Nb₂VRh (P4/mmm, tetragonal), +1.5% biaxial strain in the (001) plane
functional: LDA
theoretical bandgap energy: 0.00 eV

Cr3Ge (Pm-3m)
functional: LDA
theoretical bandgap energy: 0.00 eV
experiment: Cr3Ge (A15, Pm-3n): band gap 0 eV (a metal, no gap)

Sr2RuGa (R3m), at 4.5 GPa
functional: HSEsol
theoretical bandgap energy: 0.00 eV

AgTlSe2 (R-3m), -1.2% biaxial strain in the (11-20) plane
functional: HSE06
remark: doubtful: the cells may differ in a second way, such as a distortion that only some of them made, so their differences needn't come from the stated change
theoretical bandgap energy: 0.00 eV
experiment: unstrained AgTlSe2 (phase not stated): band gap 0.7 eV

YRh₂NiB (P4/mmm, tetragonal), +2% uniaxial strain along [100]
functional: r2SCAN
theoretical bandgap energy: 0.00 eV

TaMnCoAl (F-43m)
functional: GW (G0W0 from HSE06)
theoretical bandgap energy: 0.70 eV

Lu₂AsBi (R3̄m, rhombohedral), +1.2% biaxial strain in the (0001) plane
functional: HISS
theoretical bandgap energy: 0.00 eV

BaCaP2As2 (P-1)
functional: rev-vdW-DF2
theoretical bandgap energy: 0.00 eV

K3GeSe3 (C2/m), -3.6% biaxial strain in the (010) plane
functional: optB86b-vdW
theoretical bandgap energy: 1.98 eV

CoNiGe₂Si₂ (R3̄m, rhombohedral)
functional: r2SCAN
theoretical bandgap energy: 0.00 eV

SrGeSn₂O₆ (Imm2, orthorhombic)
functional: SCAN
theoretical bandgap energy: 1.32 eV

Nb₂TaRh (P4/mmm, tetragonal)
functional: MS1
theoretical bandgap energy: 0.00 eV

LaEr₂Ga (P4/mmm, tetragonal)
functional: r2SCAN
theoretical bandgap energy: 0.00 eV

CdMg₂S₂Se (Imm2, orthorhombic)
functional: HSE06
theoretical bandgap energy: 2.95 eV

MgCd₂S₂Te (P3m1, trigonal), at 6 GPa
functional: GW (G0W0 from PBE)
theoretical bandgap energy: 0.80 eV

Rb₃BiSe₄ (I4̄3m, cubic)
functional: HSE06
theoretical bandgap energy: 1.81 eV

dhcp Pd (P6₃/mmc, hexagonal), +1.6% uniaxial strain along [11-20]
functional: LDA
theoretical bandgap energy: 0.00 eV
experiment: unstrained Pd (phase not stated): band gap 0 eV (a metal, no gap)

LaY₃In₄O₁₂ (Pm, monoclinic)
functional: LDA
theoretical bandgap energy: 2.64 eV

GaSnSe₃ (P3̄1m, trigonal), +1.5% biaxial strain in the (0001) plane
functional: HSE06+D3(BJ)
theoretical bandgap energy: 0.40 eV

In2Sb2TeS3Se2 (Pm)
functional: SCAN+rVV10
theoretical bandgap energy: 0.92 eV

Hg₄S₂SeTe (Cm, monoclinic)
functional: MGGAC
theoretical bandgap energy: 0.17 eV

CaNiZnAl₂ (I4mm, tetragonal)
functional: rVV10+U
theoretical bandgap energy: 0.00 eV

Mg3N2 (R-3c)
functional: TASK
theoretical bandgap energy: 2.70 eV
experiment: Mg3N2 (anti-bixbyite, Ia-3): band gap 2.8 eV

Pd₅Ge (R32, rhombohedral)
functional: r2SCAN+SOC
theoretical bandgap energy: 0.00 eV